Calculated properties

compound; system; theory; remark; distance from the projectile to its nearest atom (at 0.8 fs) [Å]; distance from the projectile to its nearest atom (at 5 fs) [Å]; distance from the projectile to its nearest atom (at 9.2 fs) [Å]; distance from the projectile to its nearest atom (at 13.5 fs) [Å]; distance from the projectile to its nearest atom (at 17.2 fs) [Å]; distance from the projectile to its nearest atom (at 20.7 fs) [Å]
Si(111):H (one H per top Si atom) after exchange of 7.8 H per nm² for F; one impact of a neutral 50 eV Ar atom, normal incidence, aimed 0.1 Å from the highest Si atom, on a line passing 0.10 Å from an F 1.6 Å above the top and 0.10 Å from an Si at the top, slab at 0 K, depths below the host's highest atom, negative above it; r²SCAN molecular dynamics; one trajectory, not a mean; 3.22; 2.57; 1.94; 1.41; 1.27; 1.41